DFT results

gaseous AlMe2(iPr-amd), name: (N,N'-diisopropylacetamidinato)dimethylaluminium / ωB97M-V//ωB97X-D3(BJ) (remark: the ion is at best metastable) / rms radius of the added electron's orbital at the anion equilibrium geometry 2.0 angstrom